DFT results

At the r²SCAN level, oxygen vacancy defect in an amorphous HfO2 capacitor with top and bottom TiN(111) electrodes and 5.2 more oxygen atoms per nm² (N = 8.6×10¹³ cm⁻², a-HfO2 site coordinated to 3 Hf, 7.3 Å from the electrode's outermost plane at interface 1) (remark: one site in one model; another charge is nearly as low; a level is partly filled, so the charge isn't a whole one) shows a number of electrons transferred from the defect to the electrode (Bader) of -0.07.